Calculated properties

Mg2CdSe3 [Cc] by derived from HSE06 and from an estimate of the branch point (r²SCAN) => shifted height of the branch point above the conduction-band bottom -0.783 eV